DFT results

Q: What does r2SCAN meta-GGA give for silver interstitial in amorphous HfSiO₄ (charge state q = +1, arithmetic mean over cells) (remark: a learned potential made the glass)?
A: The Bader charge of Ag in the initial-state minimum before the hop is 0.73 e, the total magnetic moment in the initial state of migration is 0.0 μB, the nearest-neighbor distance of Ag in the initial state of migration is 2.37 Å and the network deformation energy of the glass in the initial configuration of the diffusion hop is 0.35 eV.

Task: estimate the r2SCAN meta-GGA result for Agᵢ in NbN (No. 187).
Answer: partial charge on silver from Bader analysis -0.25 e, magnetic moment on the Ag atom 0 μB, Ω_rel 24.0 Å^3, minimum Ag-N distance 1.99 Å and minimum Ag-Nb distance 2.43 Å

Q: What does r2SCAN meta-GGA give for migration of the Ag interstitial in Nb (No. 229)?
A: The Bader charge on Ag in the most stable configuration is -1.20 e, the local magnetic moment on Ag in the most stable configuration is 0 μB, the relaxation volume in the lowest-energy state is 26.5 Å^3 and the shortest Ag-Nb distance in the lowest-energy state is 2.42 Å.

Q: What does r2SCAN meta-GGA give for Ag on Ta's site in amorphous Ni50Ta50 (mean over sites) (remark: a learned potential made the glass)?
A: The atoms-in-molecules (AIM) charge on Ag is -0.64 e, the VB(Ag) is 16.9 Å^3, the magnetic moment on Ag is 0 μB and the shortest Ag–X distance (X = any atom) is 2.50 Å.

Q: What does r2SCAN meta-GGA give for a single Ag interstitial in a-C:H with 36% H content (charge -1 e, most stable site in each amorphous cell, cell-averaged) (remark: the glass is a bond-switching model)?
A: The atoms-in-molecules (AIM) charge on Ag is 0.18 e and the net spin moment is 0.0 μB.

Q: What does r2SCAN meta-GGA give for silver interstitial in amorphous Ru₇₂B₂₈ (starting positions at the largest voids, after relaxation, mean over sites) (remark: a learned potential made the glass)?
A: The q_Bader(Ag) at the lowest-barrier saddle point is -0.04 e, the volume enclosed by the zero-flux surfaces around Ag at the lowest-barrier hop's saddle point is 14.2 Å^3, the magnetic moment on Ag at the transition state for the lowest-energy-barrier hop is 0 μB and the nearest-neighbor distance of Ag at the saddle point of the lowest-barrier hop is 2.38 Å.

Task: estimate the r2SCAN meta-GGA result for Ag on Ga's site in β-Ga2O3 (C2/m) (charge +2, on the Ga site with 6 O at 1.94 to 2.07 Å, atom: Ag with 6 O at 1.99 to 2.05 Å, part of the defect).
Answer: net Bader charge on Ag in the ground state 1.48 e